Formula, Case, Theory, Remark, Result
N_O defect near the Al2O3-on-GaN(0001) interface, "1.8 Å into amorphous Al2O3 from interface 2 (N face, (000-1), of GaN), site bonded to 3 Al", HSE06, one site in one model; this method missed its lab check, "isotropic part of the 14N hyperfine tensor at the atom with the largest spin, charge state +2 36.5 MHz"
O vacancy with 2 N in place of 2 O beside it near the interface of Al2O3 on cation-terminated In0.5Ga0.5As(001), "0.1 Å into In0.5Ga0.5As from interface 1 (cation-terminated top (001) face of In0.5Ga0.5As, in contact with Al2O3)", HSE06, one site in one model; this method missed its lab check, "isotropic part of the 14N hyperfine tensor at the atom with the largest spin, charge state +2 12.8 MHz"
N on O's site near the interface of amorphous Al2O3 on amorphous InGa3Zn2O8, "5.2 Å into the amorphous Al2O3 from interface 1, at a site bonded to 4 Al", HSE06, one site in one model; this method missed its lab check, "isotropic part of the 14N hyperfine tensor at the atom with the largest spin, charge state +4 26.4 MHz"
near-interfacial aluminum vacancy in the Al2O3/Al0.25Ga0.75N(0001) system, "4.1 Å into Al0.25Ga0.75N from interface 2, N-face Al0.25Ga0.75N (000-1) / Al2O3, 4-fold N coordination", HSE06, one site in one model; the defect moves or rebonds away from this site; this method missed its lab check, "isotropic part of the 14N hyperfine tensor at the atom with the largest spin, charge state +2 55.2 MHz"